Crystal	Symmetry	Case	Functional	Calculated VBM–CBM gap [eV]
Al2RuTi	#216	-	vdW-DF-cx	0.49
NbHgI4	C2/m	-	HSE06+D3(BJ)	0.00
Pd2LaSrAs2	#164	-	HSE06 hybrid DFT	0.00
C15 Co2Ti	#227	+3% biaxial strain in the (110) plane, other dimensions held	HSE06 hybrid DFT	0.00
ZnMnHg2S2Se2	#1	+3% biaxial strain in the (001) plane, other dimensions held	HSE06 hybrid DFT	1.19
Ag2MgGeSe4	#82	+1.6% uniaxial strain along [100], other dimensions held	HSE06 hybrid DFT	1.56
In2AgLiSeS3	#1	-	HSE12s	2.35
Ag3In2GaO6	C2/m	-	DD-r2SCANH+SOC	2.25
SnSiO4	#13	-	r2SCAN+rVV10	3.55
GdLuO4	#8	-	HSE06 hybrid DFT	5.61
Pd3TaTi4	#123	-	HSE06 hybrid DFT	0.00
Mo2WSe2Te4	#156	-1% biaxial strain in the (0001) plane	HISS	0.99